We ran DFT-HSE06 on interstitial Si in zinc-blende InP in F-43m (remark: the guest may have taken a host atom's site) and found that its Si–P nearest-neighbour bond length for charge +4 is 2.28 Å and its Si–P nearest-neighbour bond length for charge 0 is 2.27 Å.